{"compound": "Fe2CoNi", "space_group": "P4mm", "method": "MACE-MPA-0 (machine-learned potential)", "Hill shear modulus [GPa]": 51.36, "polycrystalline Young's modulus (Hill) [GPa]": 138.3, "elastic tensor component C11 [GPa]": 258.5, "elastic tensor component C12 [GPa]": 51.05, "elastic tensor component C13 [GPa]": 135.8, "elastic tensor component C33 [GPa]": 195.8}
{"compound": "FePt2Ni2", "space_group": "Imm2", "method": "PET-OMat-S (machine-learned potential)", "Hill shear modulus [GPa]": 76.87, "polycrystalline Young's modulus (Hill) [GPa]": 202.1, "Poisson's ratio ν_H in the Hill approximation": 0.315, "polycrystalline longitudinal sound velocity [km s⁻¹]": 4.472, "transverse wave speed c_T in a polycrystalline solid [km s⁻¹]": 2.325, "Θ_D (elastic) [K]": 328.1}